Calculated properties

Sc2TaIr9 (space group P4/mmm), 193Ir Mössbauer spectrum; DFT (r2SCAN); mean isomer shift against Ir metal 0.62 mm/s
Sc5NiIr4 (space group P4/mmm), 193Ir Mössbauer spectrum; DFT (r2SCAN); mean isomer shift against Ir metal 1.23 mm/s
WCrIr6 (space group P4/mmm), 193Ir Mössbauer spectrum; DFT (r2SCAN); mean isomer shift against Ir metal 0.51 mm/s
MgIr6Ga5 (space group Cmmm), 193Ir Mössbauer spectrum; DFT (r2SCAN); mean isomer shift against Ir metal -1.12 mm/s